DFT results

## AuPH2 (P4222)
r2SCAN+rVV10 results
orientation-averaged dn/dp: 249.93 10⁻³ per GPa
maximum stress-optic coefficient: 574.7 per TPa
maximum acousto-optic figure of merit M_2 for longitudinal waves: 7916.38 10⁻¹⁵ s³/kg
largest Brillouin scattering figure of merit n⁷p²/ρv: 51043.1 10⁻⁹ m² s/kg